Simulation summary

rVV10 gives GePb2C2 (R3m) a density of states within about 0.2 eV of the Fermi level of 0.369 states/eV per atom. Experimentally, unstrained CrTe (NiAs type, P63/mmc) has an ordered moment of 2.45 μB (for Cr). LDA (VWN) gives NiAs-type CrTe (P63/mmc) (+1.8% shear strain between [1-100] and [0001]) a density of states within about 0.2 eV of the Fermi level of 0.669 states/eV per atom, a spin polarisation near the Fermi level of 37.47 % and a largest spin moment on one atom of 3.492 μB. DFT (PBE) gives RuCo2 (C2/m) a density of states within about 0.2 eV of the Fermi level of 1.553 states/eV per atom, a spin polarisation near the Fermi level of -25.26 % and a largest spin moment on one atom of 1.416 μB. r2SCAN meta-GGA predicts that InGaNSb (Pmc21) (+2% uniaxial strain along [001], other dimensions held) has a density of states within about 0.2 eV of the Fermi level of 0.102 states/eV per atom, an energy relative to the unstrained cell of 4.200 meV/atom and a uniaxial stress, positive in tension of 3.115 GPa. DFT (PBE) gives MnNiSe2 (P-3m1) (at 2.5 GPa) a density of states within about 0.2 eV of the Fermi level of 0.479 states/eV per atom, a mean Fermi velocity of 3.688 10⁵ m/s, a spin polarisation near the Fermi level of 25.98 % and a largest spin moment on one atom of 3.321 μB. r2SCAN meta-GGA predicts that AlP3N4 (Pmm2) has a density of states within about 0.2 eV of the Fermi level of 0.255 states/eV per atom. DFT (PBEsol) gives ordered Ta0.5Nb0.5Al3 (Cmmm) (-2.25% biaxial strain in the (010) plane, other dimensions held) a density of states within about 0.2 eV of the Fermi level of 0.130 states/eV per atom, an energy relative to the unstrained cell of 18.96 meV/atom and a mean in-plane stress, positive in tension of -9.133 GPa. DFT (PBEsol) gives Li2ScTaS4 (P2/m) a density of states within about 0.2 eV of the Fermi level of 0.343 states/eV per atom. r2SCAN meta-GGA predicts that BaSnSO6 (F-43m) (remark: doubtful) has a density of states within about 0.2 eV of the Fermi level of 0.169 states/eV per atom. DFT (PBEsol) predicts that MgAg2 (Fd-3m) has a density of states within about 0.2 eV of the Fermi level of 0.398 states/eV per atom, a shear modulus (Hill average) of 29.83 GPa, a Young's modulus (Hill average) of 80.08 GPa, an elastic constant C11 of 110.2 GPa, an elastic constant C12 of 71.76 GPa and an elastic constant C44 of 40.09 GPa. r2SCAN+rVV10 predicts that Zr4CN3 (Pmmm) has a density of states within about 0.2 eV of the Fermi level of 0.301 states/eV per atom. revPBE gives EuNi2Ge2 (I4/mmm) (remark: doubtful) a density of states within about 0.2 eV of the Fermi level of 1.285 states/eV per atom and a spin polarisation near the Fermi level of 43.97 %. TPSS predicts that TiCo (Pm-3m) (remark: not the ground state) has a density of states within about 0.2 eV of the Fermi level of 0.762 states/eV per atom, a mean Fermi velocity of 3.869 10⁵ m/s and a largest spin moment on one atom of 0.997 μB. DFT-LDA gives Co4Pt3Pd (Pmmm) (at 4 GPa) a density of states within about 0.2 eV of the Fermi level of 1.172 states/eV per atom, a spin polarisation near the Fermi level of -56.16 % and a largest spin moment on one atom of 1.742 μB. DFT (PBE) gives VCoNiSi6 (I4mm) (+3% biaxial strain in the (001) plane) a density of states within about 0.2 eV of the Fermi level of 0.387 states/eV per atom, an energy relative to the unstrained cell of 14.46 meV/atom and a mean in-plane stress, positive in tension of 5.256 GPa. r2SCAN+rVV10 gives NbSbBr (P3m1) a density of states within about 0.2 eV of the Fermi level of 0.618 states/eV per atom and a mean Fermi velocity of 3.844 10⁵ m/s.